Calculated properties

r2SCAN meta-GGA gives a Zn atom (bonded to 4 O; 3.74 Å from the defect) at an O vacancy (charge 0; the missing O was bonded to 1 In and 2 Zn; nearest metals Zn at 1.4 Å, In at 1.7 Å, Zn at 1.8 Å, In at 3.2 Å and Zn at 3.5 Å) in amorphous phase of InGaZnO4 (270 K/ps quench) (remark: not checked against measurements; a learned potential made the glass; the structure isn't a minimum in HSE06; with the core hole its sign may differ) an initial-state Zn 1s binding energy relative to the average for zinc in the defect-free film of -0.18 eV and an initial-state chemical shift of the Zn 1s XPS binding energy from the same atom's defect-free value of -0.03 eV.
r2SCAN meta-GGA gives a Zn atom (bonded to 4 O; 3.54 Å from the defect) at interstitial H (charge -1; as H on metal; nearest metals Zn at 1.6 Å, Zn at 1.8 Å, Zn at 2.3 Å, Zn at 3.1 Å and In at 3.3 Å) in amorphous In-Zn oxide (In:Zn = 1:2) (remark: not checked against measurements; a learned potential made the glass; usually not the lowest form at this charge; includes a lasting rearrangement of the glass; without the cell's charged background, about 0.2 eV higher per unit of positive charge; with the core hole its sign may differ) an initial-state Zn 1s binding energy relative to the average for zinc in the defect-free film of 0.02 eV and an initial-state chemical shift of the Zn 1s XPS binding energy from the same atom's defect-free value of 0.17 eV.